DFT results

| Formula | Space group | Method | Result |
|---|---|---|---|
| Al3As2P | P3m1 | GGA-PBEsol | polycrystalline transverse sound velocity 3.553 km s⁻¹; Debye characteristic temperature from elastic data 419.7 K |
| Mg2Zn2SSeTe2 | P4mm | LDA | density of states within about 0.2 eV of the Fermi energy 0.144 states/eV per atom |